First-principles data

Compound  Symmetry  System  experiment  Method  Remark  Result
Co₆Nb₆Ta  R3̄m, rhombohedral  (101̄0)-plane biaxial strain: +1.5%, cell clamped out of plane  -  SevenNet-l3i5 (machine-learned potential)  -  energy difference ΔE with respect to the unstrained lattice 9.167 meV atom⁻¹; mean in-plane stress σ_∥ (positive = tensile) 6.556 GPa
TlNa₂PO₄  I4̄2m, tetragonal  -  -  MS1  -  formation enthalpy -2.0 eV atom⁻¹
Co5In2Ni  R3m  +2% biaxial strain in the (10-10) plane  -  HISS  -  calculated energy gap 0.0 eV
AlB2-type tantalum diboride  -  uniaxially strained by -0.5% along [0001]  unstrained TaB2 (hexagonal, P6/mmm): a = 3.088, c = 3.226 Å, density = 12620 kg/m³  r2SCAN  -  lattice parameter along the a axis 3.098 Å; unit-cell edge length c 3.291 Å; volumetric mass density 12.29 g/cm^3; mean nearest-neighbor separation 2.003 Å; shortest Ta–neighbor distance in the first coordination shell 2.431 Å; maximum distance from Ta to its first-shell neighbors 2.431 Å
Sn₃Ge₅Pb₆  Cm, monoclinic  -  -  PET-MAD-S 1.6 (machine-learned potential)  without LO-TO splitting  top zone-centre optical mode 239 cm⁻¹
CdSiP2  I-42d  -1.5% biaxial strain in the (001) plane  -  HSE06  -  cell volume per atom 21 A^3/atom
Ta₂FeBa₃O₉  P3̄m1, trigonal  -  -  r2SCAN  -  cell volume per atom 14 A^3/atom
ZrTi₂CrN₄  R3m, rhombohedral  -  -  PBEsol  -  magnetization M 0.3 μB per atom
gillespite-type CrSrSi₄O₁₀  -  -  -  HSE06  -  formation enthalpy -2.9 eV atom⁻¹
Hf2Pt3SSe9  Cm  -  -  rev-vdW-DF2  -  formation enthalpy -0.7 eV atom⁻¹
Cs₂SiH₆  Fm3̄m, cubic  uniaxially strained by +2% along [001]  -  r2SCAN  doubtful  hole conductivity effective mass (directional harmonic mean) 1.941 m_0
Sn₃Co₈Cu₄Si  R3̄m, rhombohedral  external pressure of 2 GPa  -  PET-OMat-S (machine-learned potential)  -  cell volume per atom 12 A^3/atom
TaAlN₂O  P4mm, tetragonal  external pressure of 10 GPa  -  r2SCAN  -  second-order elastic constant C33 109.1 GPa; second-order elastic constant C44 25.97 GPa; ν_VRH 0.314; polycrystalline longitudinal sound velocity 5.621 km s⁻¹; transverse sound velocity v_t of the polycrystalline aggregate 2.927 km s⁻¹; θ_D from the mean sound velocity 418.2 K
Ga₁₂AuPtSr₂  I4/mmm, tetragonal  biaxial ε_∥ = +1%, (100) plane  -  r2SCAN  -  calculated energy gap 0.0 eV
Pt₂TiS₅Se  Cm, monoclinic  uniaxially strained by +1.5% along [100]  -  PBE0  -  calculated min. direct gap 2.137 eV
Pt₆PdTi  C2/m, monoclinic  -  -  PBEsol  -  cell volume per atom 15 A^3/atom
CuS₂O₇  P1̄, triclinic  external pressure of 3 GPa  -  HSE06  -  magnetization M 0.1 μB per atom
SnHf₄S₄Se₆  P3m1, trigonal  uniaxially strained by +2% along [11̄00]  -  rev-vdW-DF2  -  energy difference ΔE with respect to the unstrained lattice 3.347 meV atom⁻¹; σ (uniaxial, tension positive) 2.277 GPa
AlAsS₄  I4̄, tetragonal  -  -  PET-OMat-S (machine-learned potential)  -  second-order elastic constant C44 17.84 GPa; ν_VRH 0.243; polycrystalline longitudinal sound velocity 3.295 km s⁻¹; transverse sound velocity v_t of the polycrystalline aggregate 1.921 km s⁻¹; θ_D from the mean sound velocity 215.5 K
Mn₂Sc₂CSi₂  C2/m, monoclinic  ferromagnetic order  -  PBEsol  -  magnetization M 0.2 μB per atom
rock-salt cadmium(II) selenide  -  shear strain of +3.6% between the [110] and [001] directions  -  HSE06  -  energy difference ΔE with respect to the unstrained lattice 2.886 meV atom⁻¹; σ_shear 1.112 GPa
Pd₂Co₃  P4/mmm, tetragonal  -  -  PBEsol  -  lowest optical-branch frequency at the BZ center (negative for an imaginary mode) 62.76 cm⁻¹
AlPGeS  P3m1, trigonal  -  -  PET-OMAD-S+D3(BJ) (machine-learned potential)  without LO-TO splitting  top zone-centre optical mode 456 cm⁻¹
TiSnBr₆  Fm3̄m, cubic  -  -  PBEsol  -  median ħω of optical transitions 2.628 eV